- Hf3TiS5Se3 (Cm), Br substituting for Se (next to 2 Hf and 1 Ti), 1 in 9: r2SCAN+D3(BJ)-ATM ΔE_sub -0.56 eV
- monoclinic Y5TiN6 (C2/m), O_N center (site 1 of 2), on 1 of 18 sublattice sites: hybrid DFT (HSE06) ΔE_sub -2.74 eV
- K2NiF4-type SRO214, Y_Sr center, on 1 of 10 sublattice sites: DFT-PBEsol ΔE_sub -1.27 eV
- orthorhombic TiNbW2N4 (Amm2), C_N center (next to 2 Nb, 1 Ti and 3 W), on 1 of 12 sublattice sites: r2SCAN+rVV10 ΔE_sub 0.47 eV
- tetragonal ScNbPd6 (P4/mmm), Ni_Pd center (next to 4 Nb and 8 Pd), on 1 of 24 sublattice sites: DFT-PBEsol ΔE_sub 0.34 eV
- orthorhombic Hf3Ru4Ge (Pmmm), Al_Ge center, on 1 of 4 sublattice sites: DFT-PBEsol ΔE_sub -0.93 eV
- orthorhombic LaTaN2O (Fmm2), C_N center (4-fold site), on 1 of 12 sublattice sites: DFT-PBEsol ΔE_sub 3.77 eV
- cubic TaIrZn2 (F-43m), Ni_Zn center (next to 4 Ir and 4 Zn), on 1 of 16 sublattice sites: DFT (LDA) (remark: doubtful: it includes the strain energy of another functional's geometry) ΔE_sub 0.81 eV